formula	system	functional	remark	avg. NN bond length at the As atom [Å]	distance of As from the ideal lattice position [Å]	average bond length of the replaced host atom before doping [Å]
diamond:As (Fd-3m host, 1.56% As occupancy of the C sites, 2.8×10²¹ dopants per cm³)	periodic array of neutral dopants, at the undoped r2SCAN lattice, site symmetry -43m	DFT-r2SCAN	not checked against measurements	1.764	0.00	1.541